ZrOSe (P2₁3) by DFT-r2SCAN → maximum Pockels coefficient r_max 3.55 pm/V, largest product of the cubed refractive index and the Pockels coefficient 83.5 pm/V, maximum n³r/ε with ε along the applied field 4.46 pm/V, refractive index (RI) 2.865